DFT results

Within HSE06 (partly with r²SCAN force constants) + T-matrix and Boltzmann transport, H(O) in indium gallium zinc oxide (space group R3m) (ordered structure, O site coordinated by 1 Ga and 3 Zn, +1 charge state, electron-phonon scattering neglected, defect concentration 1×10²⁰ cm⁻³) (remark: the same calculation in r2SCAN missed its lab check on dopants that give free carriers; the defect's scattering is probably a little low; the real, disordered material conducts heat much less well) is found to have an average defect scattering rate of 0.5 THz phonons from the force-constant difference alone of 0.014 ns⁻¹, an average defect scattering rate of 1 THz phonons from the force-constant difference alone of 0.24 ns⁻¹, an average defect scattering rate of 1.5 THz phonons from the force-constant difference alone of 1.6 ns⁻¹, an average defect scattering rate of 2 THz phonons from the force-constant difference alone of 13 ns⁻¹, an average defect scattering rate of 3 THz phonons from the force-constant difference alone of 64 ns⁻¹ and an average defect scattering rate of 4 THz phonons from the force-constant difference alone of 57 ns⁻¹. CH3CNHCH3 adsorbed on Ni-terminated δ-Ni2Si(100) (axes b < a < c) was studied in rev-vdW-DF2, where its shortest C–Ni bond length between adsorbate and surface equals 1.87 Å, its length of the C–C bond in the adsorbed state equals 1.50 Å and its longest intra-adsorbate C-N bond length equals 1.45 Å.